{"compound": "WTi4C4N", "space_group": "R-3m, no. 166", "system": "O(N) defect, substitution level 1/4", "method": "DFT-PBEsol", "D(E) averaged from about 0.4 eV below to about 0.4 eV above E_F [states/eV per atom]": 0.336}